Compound; Space group; Case; Functional; Remark; ω_max(Γ) [cm-1]
L10 AuCu; -; at 12 gigapascals; PBEsol; without LO-TO splitting; 237
VW₂MoC₄; Pmm2, no. 25; -; r2SCAN; without LO-TO splitting; 753